Compound; Space group; System; Theory; Phonon mean-free-path at a normalised accumulated thermal conductivity of 0.5 at 300 K (Peierls–Boltzmann equation, ML interatomic potential) [nm]; Lattice contribution to the a-axis thermal conductivity at 300 K (MLFF + BTE) [W/m·K]; b-axis lattice thermal conductivity at 300 K (machine-learned interatomic potential, phonon BTE) [W/m·K]; Lattice thermal conductivity along [001] at 300 K obtained by solving the BTE with MLIP force constants [W/m·K]
KAl2GeAs; P6_3mc, hexagonal; temperature: 300; Boltzmann equation in PET-MAD, on a structure that the potential relaxed and DFT didn't; 27.5; 7.36; 7.36; 1.76